{"compound": "K2CdSnS4", "space_group": "C2", "system": "-0.8% axial strain in the [010] direction", "method": "SevenNet-l3i5 (machine-learned potential)", "mean atomic volume [Å^3/atom]": 29.9}
{"compound": "SrCd2N2", "space_group": "P-3m1", "method": "RPA@r2SCAN", "ΔH_f [eV per atom]": -0.09}
{"compound": "InGa3AlSb5", "space_group": "R3m", "method": "rev-vdW-DF2", "calculated band gap [eV]": 0.00}
{"compound": "Ga2AlB3N2P4", "space_group": "Cm", "method": "DFT (r2SCAN)", "ΔH_f [eV per atom]": -0.39}
{"compound": "NbTi2", "space_group": "Fd-3m", "method": "hybrid DFT (HSE06)", "calculated band gap [eV]": 0.00, "experiment": "NbTi2 (phase not stated): band gap 0 eV (a metal, no gap)"}
{"compound": "TiSnPtSe6", "space_group": "P3m1", "system": "(0001) biaxial strain, ε = +2.4%", "method": "SCAN+rVV10", "density of states N(E) averaged over approximately E_F ± 0.2 eV [states/eV per atom]": 0.197, "strain energy [meV/atom]": 11.94, "average of the two in-plane principal stresses (tension taken as positive) [GPa]": 3.237}
{"compound": "gallium antimonide", "system": "sheared by +6.75% between the [110] and [001] axes", "method": "vdW-DF2", "strain energy [meV/atom]": 11.84, "shear stress σ_s [GPa]": 1.761}
{"compound": "Sc2GaN3", "space_group": "Pmmn", "system": "cell parameters taken from Sc2AlN3", "method": "hybrid DFT (HSE06)", "calculated band gap [eV]": 1.78}
{"compound": "W3Se4Te2", "space_group": "P-3m1", "system": "cell parameters taken from Zr3Se4Te2", "method": "r2SCAN+rVV10", "mean nearest-neighbour (NN) spacing [Å]": 2.659, "average W-site bond length (6 nearest neighbors) [Å]": 2.681}
{"compound": "ordered Ta0.5Nb0.5Mn", "space_group": "P4/mmm", "method": "vdW-DF", "density of states N(E) averaged over approximately E_F ± 0.2 eV [states/eV per atom]": 0.320, "Fermi-surface average of v_F [10⁵ m/s]": 4.508}
{"compound": "Cd3Zn3S2Te4", "space_group": "Cm", "system": "(001) biaxial strain, ε = +1.5%", "method": "PET-OMAD-S (machine-learned potential)", "remark": "without LO-TO splitting", "top zone-centre optical mode [1/cm]": 270}
{"compound": "AlSiCN", "space_group": "P3m1", "system": "(11-20) biaxial strain, ε = -3%", "method": "PBEsol+D3(BJ)", "strain energy [meV/atom]": 27.33, "average of the two in-plane principal stresses (tension taken as positive) [GPa]": -14.27}